Simulation summary

When CuNb₂CS₂ [P3m1] is calculated with HSEsol, the calculated band gap is 0.0 eV.